Calculations on Ag5PS4Cl2 (space group Amm2) with DFT (PBEsol) (remark: doubtful) yield a mh* (harmonic average over directions) of 0.884 m_e. Calculations on Na4Br3Cl (space group Pm-3m, cubic) with optB88-vdW yield a mh* (harmonic average over directions) of 1.066 m_e.